{"formula": "VW₂Si₆ (1 1 0) surface", "sg": "I4/mmm", "case": "9.0 Å film", "xc": "DFT (r2SCAN)", "surface energy [J m⁻²]": 2.36}
{"formula": "β-potassium tetrahydridoborate (1 0 0) surface", "case": "9.3 Å film", "xc": "hybrid DFT (HSE06)", "surface energy [J m⁻²]": 0.21}
{"formula": "MnFe2Ni", "sg": "I4/mmm", "case": "(100) surface, 5.2 Å film", "xc": "PET-OMat-S (machine-learned potential)", "surface energy [J m⁻²]": 2.57}
{"formula": "Au₃Cu₂ (0 0 1) surface", "sg": "C2/m", "case": "13.4 Å film", "xc": "optB88-vdW", "remark": "doubtful: it includes the strain energy of another functional's geometry", "surface energy [J m⁻²]": 1.30, "expt.": "Cu0.4Au0.6 (alloy): mean surface energy = 0.91 J/m² (1123 K)"}
{"formula": "CuIn₂AsTe₂ (1 0 0) surface", "sg": "I4̄m2", "case": "6.5 Å film", "xc": "PBEsol+D3(BJ)", "remark": "doubtful: it includes the strain energy of another functional's geometry", "surface energy [J m⁻²]": 0.79}
{"formula": "SrGa6", "sg": "P4/nbm", "case": "(101) surface, 11.9 Å film", "xc": "vdW-DF-C09", "remark": "doubtful: it includes the strain energy of another functional's geometry", "surface energy [J m⁻²]": 0.92}
{"formula": "Sc₂RuSn (1 1 0) surface", "sg": "P4/mmm", "case": "4.5 Å film", "xc": "DFT (PBEsol)", "surface energy [J m⁻²]": 1.40}
{"formula": "YHfNi₂Al₄ (0 1 0) surface", "sg": "Amm2", "case": "4.1 Å film", "xc": "DFT (r2SCAN)", "surface energy [J m⁻²]": 1.88}
{"formula": "FeCoPd₂ (1 0 0) surface", "sg": "I4/mmm", "case": "5.6 Å film", "xc": "EAM (force field)", "surface energy [J m⁻²]": 1.75}
{"formula": "orthorhombic GdVO₃ (1 0 0) surface", "case": "11.2 Å film", "xc": "DFT (r2SCAN)", "remark": "not the ground state; doubtful: it includes the strain energy of another functional's geometry", "surface energy [J m⁻²]": 1.45}
{"formula": "Ti2Ge", "sg": "I4/mmm", "case": "(001) surface, 14.3 Å film", "xc": "DFT (r2SCAN)", "surface energy [J m⁻²]": 1.63}
{"formula": "Ta₂RuN₃ (101̄0) surface", "sg": "P6̄2m", "case": "17.7 Å film", "xc": "DFT (PBEsol)", "surface energy [J m⁻²]": 3.30}
{"formula": "Hf3Mn2Ag", "sg": "P4/mmm", "case": "(110) surface, 8.8 Å film", "xc": "DFT (r2SCAN)", "remark": "doubtful: it includes the strain energy of another functional's geometry", "surface energy [J m⁻²]": 1.87}
{"formula": "Ta₆RhPt₅ (0 0 1) surface", "sg": "Immm", "case": "17.8 Å film", "xc": "SCAN+rVV10", "remark": "doubtful: it includes the strain energy of another functional's geometry", "surface energy [J m⁻²]": 3.16}
{"formula": "yttrium zirconate (0 1 0) surface", "sg": "C2/m", "case": "14.1 Å film", "xc": "DFT (PBEsol)", "surface energy [J m⁻²]": 1.24}
{"formula": "MnNi2", "sg": "I41/amd", "case": "(001) surface, 10.8 Å film", "xc": "DFT (PBEsol)", "surface energy [J m⁻²]": 2.43}
{"formula": "LiCrSe₂ (112̄0) surface", "sg": "R3̄m", "case": "14.6 Å film", "xc": "hybrid DFT (HSE06)", "remark": "doubtful: it includes the strain energy of another functional's geometry", "surface energy [J m⁻²]": 0.83}
{"formula": "Pd₅Se (0 1 0) surface", "sg": "C2/m", "case": "6.5 Å film", "xc": "SevenNet-0 (machine-learned potential)", "surface energy [J m⁻²]": 0.84}
{"formula": "MgFeF₄ (0 0 1) surface", "sg": "C2/c", "case": "7.1 Å film", "xc": "BEEF-vdW", "remark": "doubtful: it includes the strain energy of another functional's geometry", "surface energy [J m⁻²]": 0.49}
{"formula": "Sc₄In₂O (0 0 1) surface", "sg": "I4/mmm", "case": "22.6 Å film", "xc": "r2SCAN+D3(BJ)-ATM", "surface energy [J m⁻²]": 0.92}
{"formula": "Fe₆SiGe₂ (101̄0) surface", "sg": "P6̄2m", "case": "16.7 Å film", "xc": "HSEsol", "remark": "doubtful: it includes the strain energy of another functional's geometry", "surface energy [J m⁻²]": 1.54}
{"formula": "Ba₂InO₃F (1 0 0) surface", "sg": "P4/nmm", "case": "4.2 Å film", "xc": "optPBE-vdW", "remark": "doubtful: it includes the strain energy of another functional's geometry", "surface energy [J m⁻²]": 0.77}
{"formula": "Mg₃Zn₃S₅Se (0 1 0) surface", "sg": "Cm", "case": "11.8 Å film", "xc": "PET-OMat-S (machine-learned potential)", "surface energy [J m⁻²]": 0.49}
{"formula": "KAgInCl₆ (1 0 0) surface", "sg": "C2", "case": "6.9 Å film", "xc": "DFT-LDA", "remark": "doubtful: it includes the strain energy of another functional's geometry", "surface energy [J m⁻²]": 0.22}
{"formula": "MgCo₅Ga₄ (1 1 0) surface", "sg": "P4/mmm", "case": "6.1 Å film", "xc": "MACE-MPA-0 (machine-learned potential)", "surface energy [J m⁻²]": 1.52}
{"formula": "Sc₆ZnBi₂ (101̄0) surface", "sg": "P6̄2m", "case": "6.7 Å film", "xc": "DFT-LDA", "remark": "doubtful: it includes the strain energy of another functional's geometry", "surface energy [J m⁻²]": 1.16}
{"formula": "Ti₂Ni₂CuAl₅ (1 0 0) surface", "sg": "P4/mbm", "case": "17.4 Å film", "xc": "DFT (r2SCAN)", "surface energy [J m⁻²]": 2.07}
{"formula": "Ta₃V₃Rh₂ (101̄0) surface", "sg": "R32", "case": "4.0 Å film", "xc": "optB88-vdW", "remark": "doubtful: it includes the strain energy of another functional's geometry", "surface energy [J m⁻²]": 2.95}
{"formula": "FeIrCo₄ (1 1 0) surface", "sg": "Pmmm", "case": "8.2 Å film", "xc": "hybrid DFT (HSE06)", "remark": "not the ground state; doubtful: it includes the strain energy of another functional's geometry", "surface energy [J m⁻²]": 2.13}
{"formula": "SrCuGe", "sg": "P-6m2", "case": "(11-20) surface, 10.4 Å film", "xc": "DFT (PBEsol)", "surface energy [J m⁻²]": 1.02}
{"formula": "Y₃RuIn₃Ge₂ (101̄0) surface", "sg": "P6̄2m", "case": "18.8 Å film", "xc": "MS0", "remark": "doubtful: it includes the strain energy of another functional's geometry", "surface energy [J m⁻²]": 1.16}
{"formula": "vanadium metal (0 0 1) surface", "sg": "Pm3̄n", "case": "8.9 Å film", "xc": "DFT-LDA", "remark": "doubtful: it includes the strain energy of another functional's geometry", "surface energy [J m⁻²]": 2.94, "expt.": "V (bcc, Im-3m): mean surface energy = 2.5 J/m²"}